crystal	case	method	remark	result
a-HfO2 (6.7 OH/nm²)	reaction O-H* + Mo(NMe2)4 → O-Mo(NMe2)3* + HNMe2 (Mo(NMe2)4 = tetrakis(dimethylamido)molybdenum), simulation cell cross-section 1.19 nm²	rev-vdW-DF2//r2SCAN+rVV10	r2SCAN+rVV10 missed its lab check on barriers; a spin crossing wasn't calculated; a structure isn't fully relaxed; its electronic state is in doubt; one patch of a glass that a learned potential made; the path was followed in a higher electronic state	activation barrier from the adsorbed state 0.15 eV
bare W(110)	HfCl4 adsorbed on a full inhibitor layer of (tert-butyl)(dimethylamino)dimethylsilane (bound by SiMe2(tBu)(NMe2) → SiC8H20N* + ½ H2; 2.0 per nm²), 1.48 nm² cell	transition-state theory on r2SCAN+rVV10	not checked against measurements; it binds more strongly between the inhibitors; rates may be too high at low temperature; with estimated vibrations	molecular desorption activation energy from the local Arrhenius slope at 250 °C 0.37 eV; log₁₀ of the Arrhenius prefactor for desorption of the intact molecule, in s⁻¹, at 250 °C 16.5; log10(k_des/s⁻¹) for molecular desorption at 150 °C 12.1; log10(k_des/s⁻¹) for molecular desorption at 250 °C 12.9
TiN(111), with a full layer of O in the places of the next N, and H on one O in three	(1,3-cyclohexadiene)(p-cymene)ruthenium adsorbed, 0.93 nm² cell	transition-state theory on optB88-vdW//r2SCAN+rVV10	not checked against measurements; crowded by its periodic images	molecular desorption activation energy from the local Arrhenius slope at 250 °C 1.41 eV; log10(k_des/s⁻¹) for molecular desorption at 150 °C 1.6; log10(k_des/s⁻¹) for molecular desorption at 250 °C 4.8; log10(k_des/s⁻¹) for molecular desorption at 350 °C 7.0; log10(k_des/s⁻¹) for molecular desorption at 450 °C 8.5
Ru(0001) with a (2×2) overlayer of 0.25 ML O in hcp hollow sites	reaction Ru(tmm)(CO)3 → C7H5O3Ru* + H* (by C-H scission, on the surface's metal atoms; Ru(tmm)(CO)3 = tricarbonyl(trimethylenemethane)ruthenium) at a full inhibitor layer of (dimethylamino)trimethylsilane (bound by SiMe3(NMe2) → SiC3H9* + C2H6N*; 1.1 per nm²), simulation cell cross-section 1.76 nm²	r2SCAN+rVV10	the inhibitors move aside, over an unknown barrier	Bader charge of the reacting Ru atom at the transition state 0.36 e; Bader charge of the reacting C atom at the transition state -0.31 e; Bader charge of the reacting H atom at the transition state -0.06 e
hydroxylated α-cristobalite SiO2(101) (4.9 single silanols/nm²)	tricarbonyl(trimethylenemethane)ruthenium adsorbed on a full inhibitor layer of (dimethylamino)trimethylsilane (bound by SiMe3(NMe2) + H* → SiC3H9* + C2H7N; 2.5 per nm²), less one molecule per cell,, 1.63 nm² supercell, gas pressure 10 Pa	transition-state theory on rev-vdW-DF2//r2SCAN+rVV10	not checked against measurements; with estimated vibrations	base-10 logarithm of the equilibrium fractional coverage of the intact adsorbate at 250 °C, without reactions -8.4